Compound; Symmetry; Case; Theory; Remark; Result
TiVZn₄; P4/mmm; (110)-oriented surface, 3.8 Å thick layer; DFT-r2SCAN; doubtful; surface energy 1.49 J/m²
MgSeO₄; Pnma; O-site P (site 3 of 3), substitution level 1/32; r²SCAN+D4; -; "computed widest gap near the Fermi level 1.706 eV; computed gap between filled and empty levels 1.706 eV"
RbKCu2H4; F-43m; -; MACE-MPA-0 (machine-learned potential); doubtful: the cell's symmetry or starting geometry may have kept it from a lower structure; bulk modulus 39 GPa
Ba₃Pt₇Sn₂; C2/m; neutral missing Ba atom (20-fold site), 36 atoms per supercell; DFT-r2SCAN; -; density of states within about 0.4 eV of the Fermi level 0.387 states/eV per atom
Zr₅Ru; P4/mmm; (110)-oriented surface, 9.2 Å thick layer; DFT-HSE06; -; computed band gap 0.00 eV
Cd₃Mg₂ZnSe₅Te; Cm; -; PET-MAD-S 1.6+D3(BJ) (machine-learned potential); -; volume 27.5 Å³ per atom
antiperovskite Sr3SnO; Pm-3m; -; optPBE-vdW; -; "longitudinal speed of sound in a polycrystal 4.460 km/s; transverse speed of sound in a polycrystal 2.780 km/s; elastic Debye temperature 301.4 K"
Ti₂Nb₂C₃; C2/m; (001)-oriented surface, 15.8 Å thick layer; DFT-HSE06; -; computed band gap 0.00 eV